DFT results

1. Ni (Fm-3m), Br trapped at a vacancy, ferromagnetic: RPBE (remark: not checked against measurements; the small cell strains the interstitial, raising its energy) log10 of the vacancy-to-host-atom ratio at which half of the bromine is trapped at 100 °C -65.9, log10 of the vacancy-to-host-atom ratio at which half of the bromine is trapped at 400 °C -36.7, log10 of the vacancy-to-host-atom ratio at which half of the bromine is trapped at 800 °C -23.2
2. TiSi2 (Cmcm), Br trapped at a vacancy of Si, the lowest of the inequivalent Si sites: RPBE on rescaled r²SCAN geometries (remark: not checked against measurements; the lowest interstitial has a host atom off its site, which may take a high barrier to reach; includes the vacancy's move to another kind of site) log10 of the vacancy-to-host-atom ratio at which half of the bromine is trapped at 100 °C -63.5, log10 of the vacancy-to-host-atom ratio at which half of the bromine is trapped at 400 °C -35.2, log10 of the vacancy-to-host-atom ratio at which half of the bromine is trapped at 800 °C -22.1
3. IrSi (Pnma, orthorhombic), one Br atom captured by the Si monovacancy: RPBE on rescaled r²SCAN geometries (remark: not checked against measurements; the lowest interstitial has a host atom off its site, which may take a high barrier to reach; the small cell strains the interstitial, raising its energy) log10 of the vacancy-to-host-atom ratio at which half of the bromine is trapped at 100 °C -64.6, log10 of the vacancy-to-host-atom ratio at which half of the bromine is trapped at 400 °C -35.7, log10 of the vacancy-to-host-atom ratio at which half of the bromine is trapped at 800 °C -22.3
4. RuSi (Pm-3m, cubic), one Br atom captured by the Si monovacancy: PBEsol on rescaled r²SCAN geometries (remark: not checked against measurements; the small cell strains the interstitial, raising its energy) log10 of the vacancy-to-host-atom ratio at which half of the bromine is trapped at 100 °C -87.0, log10 of the vacancy-to-host-atom ratio at which half of the bromine is trapped at 400 °C -47.8, log10 of the vacancy-to-host-atom ratio at which half of the bromine is trapped at 800 °C -29.6
5. TaN (P-62m, hexagonal), one Br atom captured by the Ta monovacancy, lowest-energy Ta site: r²SCAN+rVV10 on rescaled r²SCAN geometries (remark: not checked against measurements; the small cell strains the interstitial, raising its energy; includes the vacancy's move to another kind of site) log10 of the vacancy-to-host-atom ratio at which half of the bromine is trapped at 100 °C -70.1, log10 of the vacancy-to-host-atom ratio at which half of the bromine is trapped at 400 °C -39.1, log10 of the vacancy-to-host-atom ratio at which half of the bromine is trapped at 800 °C -24.7